Computed values

## clean Cu(111), chlorotrimethylsilane adsorbed, supercell area of 0.88 nm²
r2SCAN+rVV10 results
d(Cl_ads–Cu_surf), shortest: 2.69 angstrom
adsorbate net charge from Bader analysis: -0.02 e